First-principles data

When the aqueous equilibrium [La(H2PO4)(H2O)8]²⁺ + H2PO4⁻ ⇌ [La(H2PO4)2(H2O)7]⁺ + H2O (ligand, in any protonation state: phosphate) is calculated with ωB97M-V/C-PCM//B3LYP-D4 with no outer waters (remark: the same calculation in ωB97M-V/SMD missed its lab check), the log K for binding at 25 °C is 9.5. We ran PBE0-D3(BJ)/SMD//B3LYP-D4 with 12 explicit outer waters on [Rh(H2O)6]³⁺ + CH2N5⁻ ⇌ [Rh(CH3N5)(OH)(H2O)4]²⁺ + H2O in water (ligand, in any protonation state: 5-aminotetrazolate) (remark: the same calculation in ωB97M-V/SMD missed its lab check; the method's mean absolute error on like measurements is 3.3 log units) and found that its log K for binding at 25 °C is 12.3. When [Rh(H2O)6]³⁺ + NO3⁻ ⇌ [Rh(NO3)(H2O)5]²⁺ + H2O in water (ligand, in any protonation state: nitrate) is calculated with LC-ωPBE-D3(BJ)/SMD//B3LYP-D4 with no outer waters (remark: the same calculation in ωB97M-V/SMD missed its lab check; the method's mean absolute error on like measurements is 10.4 log units), the log K for binding at 25 °C is 5.8. We ran PBE0-D3(BJ)/SMD//B3LYP-D4 with 12 explicit outer waters on [Ce(H2O)8]³⁺ + C5H8NO2⁻ ⇌ [Ce(C5H8NO2)(H2O)7]²⁺ + H2O in water (ligand, in any protonation state: L-prolinate) (remark: the same calculation in ωB97M-V/SMD missed its lab check; the method's mean absolute error on like measurements is 3.3 log units) and found that its log K for binding at 25 °C is 3.3. We ran r2SCAN-D4/SMD//B3LYP-D4 with no outer waters on the solution-phase equilibrium CH2N5⁻ + [Co(CH2N5)(H2O)5]²⁺ ⇌ [Co(CH2N5)(CH3N5)(OH)(H2O)3]⁺ + H2O (solvent: water) (ligand, in any protonation state: 5-aminotetrazolate) (remark: the same calculation in ωB97M-V/SMD missed its lab check; the method's mean absolute error on like measurements is 10.1 log units; a ligand is largely a radical, so the oxidation state is only formal) and found that its log K for binding at 25 °C is 18.2. We ran r2SCAN-D4/SMD//B3LYP-D4 with 12 explicit outer waters on the aqueous equilibrium [Bi(NH2OH)(H2O)7]³⁺ + NH2OH ⇌ [Bi(NH2OH)2(H2O)6]³⁺ + H2O (ligand, in any protonation state: hydroxylamine) (remark: the same calculation in ωB97M-V/SMD missed its lab check; the method's mean absolute error on like measurements is 2.9 log units) and found that its log K for binding at 25 °C is 2.6. When the aqueous equilibrium [Ba(H2O)9]²⁺ + NH3 ⇌ [Ba(NH3)(H2O)8]²⁺ + H2O is calculated with ωB97M-V/SMD//B3LYP-D4 with no outer waters (remark: this method missed its lab check; the method's mean absolute error on like measurements is 9.3 log units), the log K for binding at 25 °C is -0.2 and the standard Gibbs energy of reaction (ΔrG°) at 25 °C is 1.0 kJ/mol. When [Ga(H2O)6]³⁺(aq) + C6H18N4(aq) ⇌ [Ga(C6H19N4)(OH)(H2O)2]³⁺(aq) + 3 H2O (ligand, in any protonation state: triethylenetetramine) is calculated with PBE0-D3(BJ)/SMD//B3LYP-D4 with 12 explicit outer waters (remark: the same calculation in ωB97M-V/SMD missed its lab check; the method's mean absolute error on like measurements is 3.3 log units), the log K for binding at 25 °C is 24.6. When complex formation in water (C5H7O2⁻ + [Mo(H2O)6]³⁺ ⇌ [Mo(C5H7O2)(H2O)4]²⁺ + 2 H2O) (ligand, in any protonation state: acetylacetonate) is calculated with ωB97M-V/SMD//B3LYP-D4 with 12 explicit outer waters (remark: this method missed its lab check; the method's mean absolute error on like measurements is 2.5 log units), the log K for binding at 25 °C is 15.1 and the standard Gibbs energy of reaction (ΔrG°) at 25 °C is -86.4 kJ/mol. When [Sn(C3H4N2)(H2O)3]²⁺(aq) + C3H4N2(aq) ⇌ [Sn(C3H4N2)2(H2O)2]²⁺(aq) + H2O (ligand, in any protonation state: imidazole) is calculated with PBE0-D3(BJ)/SMD//B3LYP-D4 with no outer waters (remark: the same calculation in ωB97M-V/SMD missed its lab check; the method's mean absolute error on like measurements is 10.0 log units), the log K for binding at 25 °C is 4.0. When the displacement of 2 H2O from aqueous [Ru(C3H2O4)(H2O)4] by C3H2O4²⁻ to form [Ru(C3H2O4)2(H2O)2]²⁻ (ligand, in any protonation state: malonate) is calculated with LC-ωPBE-D3(BJ)/SMD//B3LYP-D4 with no outer waters (remark: the same calculation in ωB97M-V/SMD missed its lab check; the method's mean absolute error on like measurements is 10.4 log units), the log K for binding at 25 °C is 10.7. When [Ir(H2O)6]³⁺ + CH2N5⁻ ⇌ [Ir(CH3N5)(OH)(H2O)4]²⁺ + H2O in water (ligand, in any protonation state: 5-aminotetrazolate) is calculated with ωB97M-V/SMD//B3LYP-D4 with 12 explicit outer waters (remark: this method missed its lab check; the method's mean absolute error on like measurements is 2.5 log units; a structure keeps a stray imaginary mode), the log K for binding at 25 °C is 10.7 and the standard Gibbs energy of reaction (ΔrG°) at 25 °C is -61.3 kJ/mol. When the aqueous equilibrium [La(H2O)9]³⁺ + Br⁻ ⇌ [LaBr(H2O)7]²⁺ + 2 H2O is calculated with r2SCAN-D4/SMD//B3LYP-D4 with 12 explicit outer waters (remark: the same calculation in ωB97M-V/SMD missed its lab check; the method's mean absolute error on like measurements is 2.9 log units; a species often fell apart among outer waters), the log K for binding at 25 °C is -4.0. When the aqueous complexation of [V(H2O)6]³⁺ with the dianion C3H2O4²⁻ yielding [V(C3H2O4)(H2O)4]⁺ plus 2 H2O (ligand, in any protonation state: malonate) is calculated with PBE0-D3(BJ)/SMD//B3LYP-D4 with 12 explicit outer waters (remark: the same calculation in ωB97M-V/SMD missed its lab check; the method's mean absolute error on like measurements is 3.3 log units), the log K for binding at 25 °C is 10.5. We ran PBE0-D3(BJ)/SMD//B3LYP-D4 with 12 explicit outer waters on the complexation equilibrium [Cr(C2H4NO2)(H2O)4]²⁺ + C2H4NO2⁻ ⇌ [Cr(C2H4NO2)2(H2O)2]⁺ + 2 H2O in water (ligand, in any protonation state: glycinate) (remark: the same calculation in ωB97M-V/SMD missed its lab check; the method's mean absolute error on like measurements is 3.3 log units) and found that its log K for binding at 25 °C is 9.7. When the reaction of [Sn(C2H9N2)(OH)(H2O)2]²⁺ with C2H8N2 in water to give [Sn(C2H8N2)(C2H9N2)(OH)]²⁺ and 2 H2O (ligand, in any protonation state: ethylenediamine) is calculated with r2SCAN-D4/SMD//B3LYP-D4 with 12 explicit outer waters (remark: the same calculation in ωB97M-V/SMD missed its lab check; the method's mean absolute error on like measurements is 2.9 log units; a structure keeps a stray imaginary mode), the log K for binding at 25 °C is 5.7. We ran PBE0-D3(BJ)/SMD//B3LYP-D4 with no outer waters on the aqueous reaction [CeF4(H2O)3]⁻ + F⁻ → [CeF5]²⁻ + 3 H2O (remark: the same calculation in ωB97M-V/SMD missed its lab check; the method's mean absolute error on like measurements is 10.0 log units) and found that its log K for binding at 25 °C is 12.4. When [Hg(H2O)6]²⁺(aq) + C6H5N3(aq) ⇌ [Hg(C6H5N3)(H2O)5]²⁺(aq) + H2O (ligand, in any protonation state: benzotriazole) is calculated with LC-ωPBE-D3(BJ)/SMD//B3LYP-D4 with no outer waters (remark: the same calculation in ωB97M-V/SMD missed its lab check; the method's mean absolute error on like measurements is 10.4 log units), the log K for binding at 25 °C is 3.9. When the aqueous equilibrium [CuBr(H2O)3] + Br⁻ ⇌ [CuBr2]⁻ + 3 H2O is calculated with ωB97M-V/C-PCM//B3LYP-D4 with no outer waters (remark: the same calculation in ωB97M-V/SMD missed its lab check), the log K for binding at 25 °C is 8.2. We ran ωB97M-V/SMD//B3LYP-D4 with 12 explicit outer waters on the aqueous complexation of [Ga(H2O)6]³⁺ with the dianion C5H7NO4²⁻ yielding [Ga(C5H7NO4)(H2O)3]⁺ plus 3 H2O (ligand, in any protonation state: L-glutamate) (remark: this method missed its lab check; the method's mean absolute error on like measurements is 2.5 log units) and found that its log K for binding at 25 °C is 10.8 and its standard Gibbs energy of reaction (ΔrG°) at 25 °C is -61.5 kJ/mol. When the aqueous complexation of [Ir(H2O)6]³⁺ with the dianion C3H2O4²⁻ yielding [Ir(C3H2O4)(H2O)4]⁺ plus 2 H2O (ligand, in any protonation state: malonate) is calculated with ωB97M-V/SMD//B3LYP-D4 with 12 explicit outer waters (remark: this method missed its lab check; the method's mean absolute error on like measurements is 2.5 log units), the log K for binding at 25 °C is 13.5 and the standard Gibbs energy of reaction (ΔrG°) at 25 °C is -76.9 kJ/mol. When [Co(C2H8N2)(H2O)4]³⁺(aq) + C2H8N2(aq) ⇌ [Co(C2H8N2)2(H2O)2]³⁺(aq) + 2 H2O (ligand, in any protonation state: ethylenediamine) is calculated with r2SCAN-D4/SMD//B3LYP-D4 with 12 explicit outer waters (remark: the same calculation in ωB97M-V/SMD missed its lab check; the method's mean absolute error on like measurements is 2.9 log units; a structure keeps a stray imaginary mode), the log K for binding at 25 °C is 18.2. When the aqueous equilibrium [CeF(H2O)7]³⁺ + F⁻ ⇌ [CeF2(H2O)7]²⁺ is calculated with PBE0-D3(BJ)/SMD//B3LYP-D4 with no outer waters (remark: the same calculation in ωB97M-V/SMD missed its lab check; the method's mean absolute error on like measurements is 10.0 log units), the log K for binding at 25 °C is 22.7. When the equilibrium in water between reactants [Ag(C2H7NO)(H2O)]⁺ + C2H7NO and products [Ag(C2H7NO)2]⁺ + H2O (ligand, in any protonation state: ethanolamine) is calculated with LC-ωPBE-D3(BJ)/SMD//B3LYP-D4 with no outer waters (remark: the same calculation in ωB97M-V/SMD missed its lab check; the method's mean absolute error on like measurements is 10.4 log units), the log K for binding at 25 °C is 6.4. We ran PBE0-D3(BJ)/SMD//B3LYP-D4 with 12 explicit outer waters on the reaction [RuBr(H2O)5]²⁺(aq) + Br⁻(aq) ⇌ [RuBr2(H2O)4]⁺(aq) + H2O (remark: the same calculation in ωB97M-V/SMD missed its lab check; the method's mean absolute error on like measurements is 3.3 log units) and found that its log K for binding at 25 °C is 1.1. When the aqueous equilibrium [Hg(C2O4)(H2O)3] + C2O4²⁻ ⇌ [Hg(C2O4)2(H2O)2]²⁻ + H2O (ligand, in any protonation state: oxalate) is calculated with ωB97M-V/C-PCM//B3LYP-D4 with no outer waters (remark: the same calculation in ωB97M-V/SMD missed its lab check), the log K for binding at 25 °C is 14.6. When the aqueous equilibrium [Mn(SO4)(H2O)5] + SO4²⁻ ⇌ [Mn(SO4)2(H2O)4]²⁻ + H2O (ligand, in any protonation state: sulfate) is calculated with r2SCAN-D4/SMD//B3LYP-D4 with 12 explicit outer waters (remark: the same calculation in ωB97M-V/SMD missed its lab check; the method's mean absolute error on like measurements is 2.9 log units), the log K for binding at 25 °C is -0.3. We ran PBE0-D3(BJ)/SMD//B3LYP-D4 with no outer waters on [Ce(H2O)8]³⁺ + NO2⁻ ⇌ [Ce(NO2)(H2O)7]²⁺ + H2O in water (ligand, in any protonation state: nitrite) (remark: the same calculation in ωB97M-V/SMD missed its lab check; the method's mean absolute error on like measurements is 10.0 log units) and found that its log K for binding at 25 °C is 5.1. When the aqueous equilibrium [GeF(H2O)2]⁺ + F⁻ ⇌ [GeF2(H2O)] + H2O is calculated with r2SCAN-D4/SMD//B3LYP-D4 with 12 explicit outer waters (remark: the same calculation in ωB97M-V/SMD missed its lab check; the method's mean absolute error on like measurements is 2.9 log units), the log K for binding at 25 °C is 4.7. When the formation of [CrBr(H2O)5]²⁺ from [Cr(H2O)6]³⁺ and Br⁻ in aqueous solution with release of H2O is calculated with LC-ωPBE-D3(BJ)/SMD//B3LYP-D4 with no outer waters (remark: the same calculation in ωB97M-V/SMD missed its lab check; the method's mean absolute error on like measurements is 10.4 log units), the log K for binding at 25 °C is 8.9.